Formula; Case; Functional; Remark; ¹⁷O quadrupole coupling constant (C_Q) [MHz]
amorphous indium gallium zinc oxide with an atomic ratio of In:Ga:Zn = 2:1:1; "O atom (bonded to 3 In and 1 Zn; to 2 In and 1 Zn without the defect; 2.52 Å from the defect) at an O vacancy with one H 2.3 Å away (charge -1; as H on metal; the missing O was bonded to 1 In and 2 Ga; the metals nearest to the vacant site are Ga at 1.7 Å, In at 1.7 Å, Ga at 2.2 Å, Zn at 3.2 Å and In at 3.2 Å)"; HSE06 on r²SCAN geometries; "such values missed their lab check; a learned potential made the glass; it may ionize in a larger cell; metals trap two of the electrons, and in HSE06 such forms are almost never as stable as charge +1; the sign means little, as η is near 1"; -3.86